LDA on PBEsol geometries run on trichromium silicide (Cr3Si) in Pm-3n, cubic, site-exchange disorder, long-range order parameter S = 0.75 (S = 1 fully ordered, S = 0 fully random), ferromagnetic starting moments finished: average local moment magnitude = 0.00 Bohr magnetons, highest absolute value of the atom-resolved magnetic moments m_i = 0.00 Bohr magnetons
LDA on PBEsol geometries run on dicobalt silicide (Co2Si) in Pnma, orthorhombic, site-exchange disorder, long-range order parameter S = 0.74 (S = 1 fully ordered, S = 0 fully random), ferromagnetic starting moments (remark: any ferromagnetism of this host is weak, and may not be real) finished: average local moment magnitude = 0.31 Bohr magnetons, highest absolute value of the atom-resolved magnetic moments m_i = 1.66 Bohr magnetons